Simulation summary

BaMgSiO4 (barium magnesium orthosilicate) (P63, hexagonal) by r²SCAN -> ΔE_f -3.16 eV/atom
HoAgPb (P63mc) by r²SCAN -> ΔE_f -0.50 eV/atom
CdSb2O4 (P2/m, monoclinic) by r2SCAN+D4 -> ΔE_f -1.41 eV/atom
NaCl-type tin arsenide by r²SCAN -> ΔE_f -0.05 eV/atom
IrPS (P213, cubic) by r²SCAN -> ΔE_f -0.87 eV/atom
Y2BrF5 (P21/c) by r²SCAN -> ΔE_f -4.08 eV/atom
molybdenite (molybdenum disulfide) (P63/mmc, hexagonal) by r2SCAN+D4 -> ΔE_f -1.00 eV/atom [experimental value: formation enthalpy = -276.1 kJ/mol, or -0.9539 eV/atom (single crystal, 298 K)]
CaAl2Ge2 (P-3m1, trigonal) by PBE -> ΔE_f -0.39 eV/atom
Ba3Mo4Ir2P6 (I4/mmm) by PBE -> ΔE_f -0.74 eV/atom
RaTe (radium telluride) (Fm-3m, cubic) by r2SCAN+rVV10 -> ΔE_f -1.99 eV/atom
Zn2TaN3 (P-3m1, trigonal) by HSE06+D3 -> ΔE_f -0.50 eV/atom
Ba2Pd2In (Fdd2, orthorhombic) by r²SCAN -> ΔE_f -0.65 eV/atom